Q: What does r²SCAN give for SmNi2As2 (space group I4/mmm)?
A: The interband contribution to ε2 at 0.5 eV is 41, the interband contribution to ε2 at 0.75 eV is 39, the interband contribution to ε2 at 1 eV is 33, the interband contribution to ε2 at 1.25 eV is 22, the interband contribution to ε2 at 1.5 eV is 19 and the interband contribution to ε2 at 2 eV is 15.

Task: estimate the r²SCAN result for monoclinic CuPt₅Zn₆ (space group P2/m).
Answer: interband contribution to ε2 at 3 eV 9.6 and interband contribution to ε2 at 5 eV 7.0